DFT results

r2SCAN+rVV10 gives MgGaTe3 (space group #11) a plasma frequency of 3.91 eV, a rms Fermi velocity of 10.5 ×10⁵ m/s, a resistivity times mean free path of 38.3 ×10⁻¹⁶ Ω m², a lowest plasma frequency of 0.37 eV, a highest plasma frequency of 6.47 eV and a resistivity times mean free path along best axis of 15.8 ×10⁻¹⁶ Ω m².
r2SCAN+U gives RaCo2(PO4)2·H2O (space group #5) a volume of 12 Å³ per atom.
HSE06 gives HgAsP (space group #160) a calculated least direct gap of 1.47 eV, a calculated band gap with spin-orbit coupling of 0.70 eV and a calculated least direct gap with spin-orbit coupling of 1.40 eV.
r2SCAN predicts that AlCmO3 (space group R-3c) has a quadrupole coupling size (O) of 1.27 MHz and a highest NQR line (O) of 0.358 MHz.
r2SCAN gives rubidium pentafluoroantimonate(III) (space group #63) an elastic constant (C11) of 52.7 GPa, an elastic constant (C12) of 12.7 GPa, an elastic constant (C13) of 26.5 GPa, an elastic constant (C22) of 27.0 GPa, an elastic constant (C23) of 13.6 GPa and an elastic constant (C33) of 51.7 GPa.
r2SCAN+rVV10 gives TlAgMgCl4 (space group #11) a band centre from the valence band top (filled shells, Cl 3p) of -2.31 eV.
r2SCAN predicts that Am2Ru2O7 (space group #227) has a formation energy of -2.2 eV per atom.
r2SCAN predicts that Li5OsO6 (space group #12) has a volume of 9 Å³ per atom.
r2SCAN gives La2Pt4ZnGe3 (space group #115) a unscreened plasma energy of free electrons of 3.94 eV, a least unscreened plasma energy over polarisations of 2.41 eV, a lowest plasmon of 13.15 eV, a plasmonic quality −ε1/ε2 at 633 nm of 0.04, a sunlight absorbed by an opaque piece of 43 % and a daylight through a 10 nm film of 35 %.
r2SCAN+rVV10 predicts that RbKGeS3 (space group #12) has a nearest neighbours (Ge–S) of 2.15 Å, a nearest neighbours (K–S) of 3.11 Å and a nearest neighbours (Rb–S) of 3.34 Å.
r2SCAN gives Gd3AlS6 (space group #36) a calculated band gap of 2.5 eV.
r2SCAN gives BaMgCuSn2 (space group #119) an elastic constant (C11) of 86.5 GPa, an elastic constant (C12) of 26.6 GPa, an elastic constant (C13) of 31.6 GPa, an elastic constant (C33) of 83.4 GPa, an elastic constant (C44) of 30.8 GPa and an elastic constant (C66) of 26.8 GPa.